{"compound": "an isolated pair of neutral Ne and Te atoms", "system": "lowest electronic state found, relative to the separate atoms", "method": "scalar-relativistic LDA", "remark": "not checked against measurements", "interaction energy (0.2 Å apart) [eV]": 9371.8, "interaction energy (0.25 Å apart) [eV]": 5768.0, "interaction energy (0.3 Å apart) [eV]": 3813.4, "interaction energy (0.35 Å apart) [eV]": 2657.7, "interaction energy (0.4 Å apart) [eV]": 1898.2, "interaction energy (0.45 Å apart) [eV]": 1370.6}
{"compound": "Mn–Y pair (neutral atoms, isolated)", "system": "lowest electronic state found, relative to the separated-atom limit", "method": "scalar-relativistic LDA", "remark": "not checked against measurements", "interaction energy (0.25 Å apart) [eV]": 9999.0, "interaction energy (0.3 Å apart) [eV]": 6638.4, "interaction energy (0.35 Å apart) [eV]": 4411.2, "interaction energy (0.4 Å apart) [eV]": 3043.4, "interaction energy (0.45 Å apart) [eV]": 2182.2, "interaction energy (0.5 Å apart) [eV]": 1598.5}
{"compound": "C–Re pair (neutral atoms, isolated)", "system": "lowest electronic state found, relative to the separated-atom limit", "method": "scalar-relativistic LDA", "remark": "not checked against measurements", "interaction energy (0.2 Å apart) [eV]": 7124.1, "interaction energy (0.25 Å apart) [eV]": 4344.5, "interaction energy (0.3 Å apart) [eV]": 2831.5, "interaction energy (0.35 Å apart) [eV]": 1908.4, "interaction energy (0.4 Å apart) [eV]": 1318.3, "interaction energy (0.45 Å apart) [eV]": 934.4}
{"compound": "isolated neutral N–N diatomic system", "system": "lowest electronic state found, relative to the separated-atom limit", "method": "scalar-relativistic Hartree-Fock", "remark": "not checked against measurements", "interaction energy (0.6 Å apart) [eV]": 67.07, "interaction energy (0.7 Å apart) [eV]": 27.68, "interaction energy (0.8 Å apart) [eV]": 7.953, "interaction energy (0.9 Å apart) [eV]": -1.176, "interaction energy (1 Å apart) [eV]": -4.596}
{"compound": "an isolated pair of neutral In and La atoms", "system": "lowest electronic state found, relative to the separate atoms", "method": "scalar-relativistic ωB97M-V", "remark": "not checked against measurements", "interaction energy (0.35 Å apart) [eV]": 9905.9, "interaction energy (0.4 Å apart) [eV]": 6916.2, "interaction energy (0.45 Å apart) [eV]": 4954.4, "interaction energy (0.5 Å apart) [eV]": 3640.2, "interaction energy (0.6 Å apart) [eV]": 2011.4, "interaction energy (0.7 Å apart) [eV]": 1187.6}
{"compound": "K–Ag pair (neutral atoms, isolated)", "system": "lowest electronic state found, relative to the separated-atom limit", "method": "scalar-relativistic MP2", "remark": "not checked against measurements", "interaction energy (2.2 Å apart) [eV]": -0.206, "interaction energy (2.4 Å apart) [eV]": -0.999}
{"compound": "O–Ne pair (neutral atoms, isolated)", "system": "lowest electronic state found, relative to the separated-atom limit", "method": "scalar-relativistic r2SCAN", "remark": "not checked against measurements", "interaction energy (2.2 Å apart) [eV]": 0.100, "interaction energy (2.4 Å apart) [eV]": 0.025, "interaction energy (2.6 Å apart) [eV]": -0.001}
{"compound": "an isolated pair of neutral Fe and Ag atoms", "system": "lowest electronic state found, relative to the separate atoms", "method": "scalar-relativistic r2SCAN", "remark": "not checked against measurements", "interaction energy (2.2 Å apart) [eV]": -1.035}
{"compound": "Ga–Nb pair (neutral atoms, isolated)", "system": "lowest electronic state found, relative to the separated-atom limit", "method": "scalar-relativistic CCSD(T)", "remark": "not checked against measurements", "interaction energy (1 Å apart) [eV]": 140.7, "interaction energy (1.1 Å apart) [eV]": 91.22, "interaction energy (1.2 Å apart) [eV]": 59.35, "interaction energy (1.3 Å apart) [eV]": 38.72, "interaction energy (1.4 Å apart) [eV]": 25.33, "interaction energy (2 Å apart) [eV]": 0.449}
{"compound": "Rb–W pair (neutral atoms, isolated)", "system": "lowest electronic state found, relative to the separated-atom limit", "method": "scalar-relativistic CCSD(T)", "remark": "not checked against measurements; lacks spin-orbit coupling, which matters here; less sure, as one determinant describes the pair poorly", "interaction energy (2.4 Å apart) [eV]": 0.305, "interaction energy (2.6 Å apart) [eV]": -0.437, "interaction energy (2.8 Å apart) [eV]": -0.876}
{"compound": "an isolated pair of neutral Si and Pb atoms", "system": "lowest electronic state found, relative to the separate atoms", "method": "scalar-relativistic CCSD(T)", "remark": "not checked against measurements; lacks spin-orbit coupling, which matters here", "interaction energy (1.6 Å apart) [eV]": 9.795, "interaction energy (1.8 Å apart) [eV]": 2.811, "interaction energy (2 Å apart) [eV]": -0.253, "interaction energy (2.2 Å apart) [eV]": -1.755}
{"compound": "Fe–Ni pair (neutral atoms, isolated)", "system": "lowest electronic state found, relative to the separated-atom limit", "method": "scalar-relativistic MP2", "remark": "not checked against measurements; less sure, as one determinant describes the pair poorly", "interaction energy (0.5 Å apart) [eV]": 1157.1, "interaction energy (1.6 Å apart) [eV]": 0.660, "interaction energy (1.8 Å apart) [eV]": 0.637}
{"compound": "Ar–Ti pair (neutral atoms, isolated)", "system": "lowest electronic state found, relative to the separated-atom limit", "method": "scalar-relativistic PBE0", "remark": "not checked against measurements", "interaction energy (0.2 Å apart) [eV]": 7682.0, "interaction energy (0.25 Å apart) [eV]": 4933.1, "interaction energy (0.3 Å apart) [eV]": 3252.5, "interaction energy (0.35 Å apart) [eV]": 2225.3, "interaction energy (0.4 Å apart) [eV]": 1580.3, "interaction energy (0.45 Å apart) [eV]": 1151.2}
{"compound": "V–Zr pair (neutral atoms, isolated)", "system": "lowest electronic state found, relative to the separated-atom limit", "method": "scalar-relativistic LDA", "remark": "not checked against measurements", "interaction energy (0.25 Å apart) [eV]": 9538.5, "interaction energy (0.3 Å apart) [eV]": 6325.6, "interaction energy (0.35 Å apart) [eV]": 4263.7, "interaction energy (0.4 Å apart) [eV]": 2937.5, "interaction energy (0.45 Å apart) [eV]": 2103.0, "interaction energy (0.5 Å apart) [eV]": 1544.2}
{"compound": "Hg–Bi pair (neutral atoms, isolated)", "system": "lowest electronic state found, relative to the separated-atom limit", "method": "scalar-relativistic LDA", "remark": "not checked against measurements", "interaction energy (1 Å apart) [eV]": 423.6, "interaction energy (1.1 Å apart) [eV]": 271.6}
{"compound": "K–V pair (neutral atoms, isolated)", "system": "lowest electronic state found, relative to the separated-atom limit", "method": "scalar-relativistic PBE0", "remark": "not checked against measurements", "interaction energy (0.5 Å apart) [eV]": 893.8, "interaction energy (0.6 Å apart) [eV]": 528.6, "interaction energy (0.7 Å apart) [eV]": 314.4, "interaction energy (0.8 Å apart) [eV]": 186.6, "interaction energy (0.9 Å apart) [eV]": 117.9, "interaction energy (1 Å apart) [eV]": 78.98}